- monoclinic ZrO$_2$ [P2$_1$/c], nearest-neighbor V$_{O}$–V$_{O}$ pair, charge +1, spin 1/2, on the O site with 4 Zr at a mean 2.21 Å and the O site with 3 Zr at a mean 2.09 Å, about C1 symmetry, nucleus: Zr with 6 O at 2.05 to 2.18 Å, 4.14 Å from the atom with the most spin: PBEsol on HSE06 geometries (remark: hardly checked against measurements for such a metal; the orbital term is left out, and may be large; the isotropic part lacks core polarization) ⁹¹Zr dipolar hyperfine term T (A∥ = a$_{iso}$ + 2T) -9.04 MHz
- ordered Hf$_{0.5}$Zr$_{0.5}$O$_2$ [Pc], O$_{i}$, polar orthorhombic phase, Hf and Zr in alternate (001) planes, charge +1, spin 1/2, about C1 symmetry, nucleus: Zr with 7 O at 2.03 to 2.28 Å, 4.57 Å from the atom with the most spin: DD-PBE0 on HSE06 geometries (remark: this charge is never the stable one; the isotropic part lacks core polarization) ⁹¹Zr dipolar hyperfine term T (A∥ = a$_{iso}$ + 2T) -0.76 MHz